Compound & Case & Method & Remark & Result \\
\hline
HfF4(100) & reaction Hf(THF)* + 4 F* → Hf vacancy + HfF4(THF)(g) at a top Hf atom (originally bonded to 6 F), 1.52 nm² cell & r²SCAN+rVV10 & not checked against measurements & desorption energy of the etch product 4.33 eV \\
Si vacancy close to the interface of a Si0.75Ge0.25 epilayer pseudomorphically strained to Si(001) & 7.5 Å into the Si from interface 1, at a site bonded to 4 Si & HISS & one site in one model; the same calculation in HSE06 missed its lab check & transition level above valence band of Si0.75Ge0.25 (+1/0) 0.19 eV; transition level above valence band of Si0.75Ge0.25 (0/-1) 0.62 eV; transition level above valence band of Si0.75Ge0.25 (-1/-2) 0.94 eV \\